When neutral V_Sb in cobalt antimonate (CoSb2O6) (P-31m, no. 162) (27-atom cell) is calculated with WC (remark: not the ground state; doubtful: the moment doesn't fit the electron count, so bands are partly filled on this k-mesh), the calculated energy gap between occupied and unoccupied states is 0.000 eV.
When a neutral Al-on-Ru antisite (site 1 of 2) in Ru3RhAl4 (I4/mmm) (40-atom cell, from the pure elements) is calculated with r2SCAN meta-GGA, the energy of formation is 0.26 eV.